DFT results

Q: What does r2SCAN+rVV10//rev-vdW-DF2 give for Ta((CH3)3CN)(N(CH3)2)3 adsorbed on N-terminated ε-TaN(10-11) (remark: the same calculation in rev-vdW-DF2 missed its lab check on binding energies; some starts fell apart, so it may be short-lived)?
A: The harmonic free energy of adsorption at 10 Pa (200 °C) is -2.68 eV, the harmonic free energy of adsorption at 10 Pa (300 °C) is -2.30 eV and the harmonic free energy of adsorption at 10 Pa (400 °C) is -1.93 eV.

Task: estimate the optB88-vdW//rev-vdW-DF2 result for adsorbed Cl atom on Rh(211) (remark: the same calculation in rev-vdW-DF2 missed its lab check on binding energies).
Answer: harmonic free energy of adsorption at 10 Pa (200 °C) -2.84 eV, harmonic free energy of adsorption at 10 Pa (300 °C) -2.64 eV and harmonic free energy of adsorption at 10 Pa (400 °C) -2.44 eV

Q: What does rev-vdW-DF2 give for HfBr₄/HfSi(210) (Si termination, lattice parameters b < c < a) (remark: this method missed its lab check on binding energies)?
A: The harmonic free energy of adsorption at 10 Pa (200 °C) is -1.39 eV, the harmonic free energy of adsorption at 10 Pa (300 °C) is -1.11 eV and the harmonic free energy of adsorption at 10 Pa (400 °C) is -0.83 eV.

Q: What does RPBE//rev-vdW-DF2 give for HCHO on Al-terminated RuAl(100) (remark: the same calculation in rev-vdW-DF2 missed its lab check on binding energies)?
A: The harmonic free energy of adsorption at 10 Pa (200 °C) is -0.17 eV, the harmonic free energy of adsorption at 10 Pa (300 °C) is 0.09 eV and the harmonic free energy of adsorption at 10 Pa (400 °C) is 0.33 eV.

Q: What does r2SCAN+rVV10//rev-vdW-DF2 give for Al(N(CH₃)₂)I2 adspecies on the Al-terminated (110) surface of Al₃Ti (remark: the same calculation in rev-vdW-DF2 missed its lab check on binding energies)?
A: The harmonic free energy of adsorption at 10 Pa (200 °C) is -1.32 eV, the harmonic free energy of adsorption at 10 Pa (300 °C) is -1.02 eV and the harmonic free energy of adsorption at 10 Pa (400 °C) is -0.72 eV.

Task: estimate the r2SCAN+rVV10//rev-vdW-DF2 result for CH₂NH on Co/Si-terminated CoSi(100) (remark: the same calculation in rev-vdW-DF2 missed its lab check on binding energies; the slab's lower magnetic state isn't used).
Answer: harmonic free energy of adsorption at 10 Pa (200 °C) -0.87 eV, harmonic free energy of adsorption at 10 Pa (300 °C) -0.60 eV and harmonic free energy of adsorption at 10 Pa (400 °C) -0.33 eV

Q: What does optB88-vdW//rev-vdW-DF2 give for CH2CHCHCO adsorbed on Ru(0001) (remark: the same calculation in rev-vdW-DF2 missed its lab check on binding energies)?
A: The harmonic free energy of adsorption at 10 Pa (200 °C) is -1.70 eV, the harmonic free energy of adsorption at 10 Pa (300 °C) is -1.39 eV and the harmonic free energy of adsorption at 10 Pa (400 °C) is -1.09 eV.

Q: What does rev-vdW-DF2 give for SiF₃CH₃ on Ni-terminated δ-Ni₂Si(100), axes b < a < c (remark: this method missed its lab check on binding energies)?
A: The harmonic free energy of adsorption at 10 Pa (200 °C) is 0.74 eV, the harmonic free energy of adsorption at 10 Pa (300 °C) is 0.97 eV and the harmonic free energy of adsorption at 10 Pa (400 °C) is 1.19 eV.

Q: What does optB88-vdW//rev-vdW-DF2 give for Al(N(CH₃)₂)2F(ads) on aluminum/rhodium-terminated RhAl(110) (remark: the same calculation in rev-vdW-DF2 missed its lab check on binding energies)?
A: The harmonic free energy of adsorption at 10 Pa (200 °C) is -1.33 eV, the harmonic free energy of adsorption at 10 Pa (300 °C) is -1.02 eV and the harmonic free energy of adsorption at 10 Pa (400 °C) is -0.71 eV.

Q: What does RPBE//rev-vdW-DF2 give for CH₃NCH₂ adsorbate on PtSi(011) with Si termination, indexed with axes b < a < c (remark: the same calculation in rev-vdW-DF2 missed its lab check on binding energies)?
A: The harmonic free energy of adsorption at 10 Pa (200 °C) is 0.02 eV, the harmonic free energy of adsorption at 10 Pa (300 °C) is 0.29 eV and the harmonic free energy of adsorption at 10 Pa (400 °C) is 0.55 eV.

Task: estimate the optB88-vdW//rev-vdW-DF2 result for Cu(111) with adsorbed CH₃N(CH₃)CHO (remark: the same calculation in rev-vdW-DF2 missed its lab check on binding energies).
Answer: harmonic free energy of adsorption at 10 Pa (200 °C) 0.51 eV, harmonic free energy of adsorption at 10 Pa (300 °C) 0.75 eV and harmonic free energy of adsorption at 10 Pa (400 °C) 1.00 eV

Task: estimate the r2SCAN+rVV10//rev-vdW-DF2 result for Mo(110) with adsorbed CHCCHCHCHO (remark: the same calculation in rev-vdW-DF2 missed its lab check on binding energies).
Answer: harmonic free energy of adsorption at 10 Pa (200 °C) -5.23 eV, harmonic free energy of adsorption at 10 Pa (300 °C) -4.90 eV and harmonic free energy of adsorption at 10 Pa (400 °C) -4.56 eV

Task: estimate the rev-vdW-DF2 result for SiCl₃CH₃ on Si-terminated TaSi₂(10-12) (remark: this method missed its lab check on binding energies).
Answer: harmonic free energy of adsorption at 10 Pa (200 °C) 0.78 eV, harmonic free energy of adsorption at 10 Pa (300 °C) 1.02 eV and harmonic free energy of adsorption at 10 Pa (400 °C) 1.25 eV

Task: estimate the rev-vdW-DF2 result for CH3CH2CH3 adsorbed on Si-terminated NbSi2(10-12) (remark: this method missed its lab check on binding energies).
Answer: harmonic free energy of adsorption at 10 Pa (200 °C) 0.75 eV, harmonic free energy of adsorption at 10 Pa (300 °C) 0.96 eV and harmonic free energy of adsorption at 10 Pa (400 °C) 1.17 eV

Q: What does r2SCAN+rVV10//rev-vdW-DF2 give for O3 adsorbed on Ir(111) (remark: the same calculation in rev-vdW-DF2 missed its lab check on binding energies; some starts fell apart, so it may be short-lived)?
A: The harmonic free energy of adsorption at 10 Pa (200 °C) is -1.85 eV, the harmonic free energy of adsorption at 10 Pa (300 °C) is -1.60 eV and the harmonic free energy of adsorption at 10 Pa (400 °C) is -1.36 eV.

Q: What does rev-vdW-DF2 give for SiCl₃I on Si-terminated Mo₃Si(110) (remark: this method missed its lab check on binding energies; an adsorbed state has a lower form, perhaps behind a barrier)?
A: The harmonic free energy of adsorption at 10 Pa (200 °C) is 0.56 eV, the harmonic free energy of adsorption at 10 Pa (300 °C) is 0.81 eV and the harmonic free energy of adsorption at 10 Pa (400 °C) is 1.06 eV.

Q: What does r2SCAN+rVV10//rev-vdW-DF2 give for W(110) with adsorbed WOF (remark: the same calculation in rev-vdW-DF2 missed its lab check on binding energies)?
A: The harmonic free energy of adsorption at 10 Pa (200 °C) is -5.04 eV, the harmonic free energy of adsorption at 10 Pa (300 °C) is -4.74 eV and the harmonic free energy of adsorption at 10 Pa (400 °C) is -4.46 eV.

Q: What does rev-vdW-DF2 give for Co(0001) with adsorbed CH₃F (remark: this method missed its lab check on binding energies)?
A: The harmonic free energy of adsorption at 10 Pa (200 °C) is 0.78 eV, the harmonic free energy of adsorption at 10 Pa (300 °C) is 0.97 eV and the harmonic free energy of adsorption at 10 Pa (400 °C) is 1.16 eV.

Task: estimate the rev-vdW-DF2 result for the adsorbate cyclo[CH₂CH₂CH₂CHCH] on a CoSi₂(110) slab with Co and Si both in the terminating layer (remark: this method missed its lab check on binding energies).
Answer: harmonic free energy of adsorption at 10 Pa (200 °C) 0.00 eV, harmonic free energy of adsorption at 10 Pa (300 °C) 0.29 eV and harmonic free energy of adsorption at 10 Pa (400 °C) 0.56 eV

Q: What does RPBE//rev-vdW-DF2 give for MoO₂Cl surface species on an MoSi₂(112) slab (tetragonal, Si-terminated) (remark: the same calculation in rev-vdW-DF2 missed its lab check on binding energies; the surface itself rearranges)?
A: The harmonic free energy of adsorption at 10 Pa (200 °C) is -2.05 eV, the harmonic free energy of adsorption at 10 Pa (300 °C) is -1.75 eV and the harmonic free energy of adsorption at 10 Pa (400 °C) is -1.46 eV.

Task: estimate the RPBE//rev-vdW-DF2 result for NO on Al-terminated Al₃Ta(110) (remark: the same calculation in rev-vdW-DF2 missed its lab check on binding energies).
Answer: harmonic free energy of adsorption at 10 Pa (200 °C) -0.53 eV, harmonic free energy of adsorption at 10 Pa (300 °C) -0.27 eV and harmonic free energy of adsorption at 10 Pa (400 °C) -0.01 eV

Task: estimate the rev-vdW-DF2 result for AlCp adsorbed on Al-terminated θ-CuAl2(001) (remark: this method missed its lab check on binding energies).
Answer: harmonic free energy of adsorption at 10 Pa (200 °C) -0.10 eV, harmonic free energy of adsorption at 10 Pa (300 °C) 0.14 eV and harmonic free energy of adsorption at 10 Pa (400 °C) 0.37 eV

Q: What does r2SCAN+rVV10//rev-vdW-DF2 give for Ni(111) with adsorbed HCN (remark: the same calculation in rev-vdW-DF2 missed its lab check on binding energies)?
A: The harmonic free energy of adsorption at 10 Pa (200 °C) is -0.69 eV, the harmonic free energy of adsorption at 10 Pa (300 °C) is -0.44 eV and the harmonic free energy of adsorption at 10 Pa (400 °C) is -0.19 eV.

Q: What does r2SCAN+rVV10//rev-vdW-DF2 give for C2H2 adsorbed on N/Ti-terminated TiN(100) (remark: the same calculation in rev-vdW-DF2 missed its lab check on binding energies)?
A: The harmonic free energy of adsorption at 10 Pa (200 °C) is 0.37 eV, the harmonic free energy of adsorption at 10 Pa (300 °C) is 0.62 eV and the harmonic free energy of adsorption at 10 Pa (400 °C) is 0.87 eV.

Task: estimate the r2SCAN+rVV10//rev-vdW-DF2 result for the cyclo[CH₂CH₂CH₂CH₂CH₂CH₂CH₂CH₂] ring adsorbed on Si-terminated IrSi(011) (b < a < c setting) (remark: the same calculation in rev-vdW-DF2 missed its lab check on binding energies).
Answer: harmonic free energy of adsorption at 10 Pa (200 °C) 0.47 eV, harmonic free energy of adsorption at 10 Pa (300 °C) 0.72 eV and harmonic free energy of adsorption at 10 Pa (400 °C) 0.96 eV

Task: estimate the rev-vdW-DF2 result for CH₃CH(CH₃)NCHCHNH on Ni/Si-terminated NiSi(111) (remark: this method missed its lab check on binding energies; the surface itself rearranges).
Answer: harmonic free energy of adsorption at 10 Pa (200 °C) -2.01 eV, harmonic free energy of adsorption at 10 Pa (300 °C) -1.68 eV and harmonic free energy of adsorption at 10 Pa (400 °C) -1.35 eV

Task: estimate the rev-vdW-DF2 result for HMe-amd adsorbed on Al/Co-terminated CoAl(110) (HMe-amd: N,N'-dimethylacetamidine) (remark: this method missed its lab check on binding energies).
Answer: harmonic free energy of adsorption at 10 Pa (200 °C) -0.26 eV, harmonic free energy of adsorption at 10 Pa (300 °C) 0.07 eV and harmonic free energy of adsorption at 10 Pa (400 °C) 0.39 eV

Task: estimate the rev-vdW-DF2 result for SiH3N(C(CH3)(NCH(CH3)2))(CH(CH3)2) adsorbed on Si-terminated NiSi2(111) (remark: this method missed its lab check on binding energies).
Answer: harmonic free energy of adsorption at 10 Pa (200 °C) 0.76 eV, harmonic free energy of adsorption at 10 Pa (300 °C) 1.05 eV and harmonic free energy of adsorption at 10 Pa (400 °C) 1.33 eV

Q: What does r2SCAN+rVV10//rev-vdW-DF2 give for TiI₃ on the Si/Ti-terminated C54 TiSi₂(131) surface (a < b < c setting) (remark: the same calculation in rev-vdW-DF2 missed its lab check on binding energies)?
A: The harmonic free energy of adsorption at 10 Pa (200 °C) is -3.16 eV, the harmonic free energy of adsorption at 10 Pa (300 °C) is -2.87 eV and the harmonic free energy of adsorption at 10 Pa (400 °C) is -2.58 eV.

Task: estimate the optB88-vdW//rev-vdW-DF2 result for Al(N(CH3)2)3 adsorbed on Al/Ni-terminated NiAl(110) (remark: the same calculation in rev-vdW-DF2 missed its lab check on binding energies).
Answer: harmonic free energy of adsorption at 10 Pa (200 °C) -1.16 eV, harmonic free energy of adsorption at 10 Pa (300 °C) -0.85 eV and harmonic free energy of adsorption at 10 Pa (400 °C) -0.55 eV

Q: What does rev-vdW-DF2 give for cyclo[C(CH₂CH₃)(SiCl₃)CHCHCHCH] on Ru/Si-terminated RuSi(110) in the CsCl structure type (remark: this method missed its lab check on binding energies)?
A: The harmonic free energy of adsorption at 10 Pa (200 °C) is 0.51 eV, the harmonic free energy of adsorption at 10 Pa (300 °C) is 0.82 eV and the harmonic free energy of adsorption at 10 Pa (400 °C) is 1.13 eV.

Q: What does rev-vdW-DF2 give for ZrBr4 adsorbed on Si-terminated ZrSi2(021) (axes c < a < b) (remark: this method missed its lab check on binding energies)?
A: The harmonic free energy of adsorption at 10 Pa (200 °C) is -0.36 eV, the harmonic free energy of adsorption at 10 Pa (300 °C) is -0.08 eV and the harmonic free energy of adsorption at 10 Pa (400 °C) is 0.19 eV.